First-principles data

NiCo₂IrSe₈ (space group P2/m) by HSE06 -> calculated bandgap 0.00 eV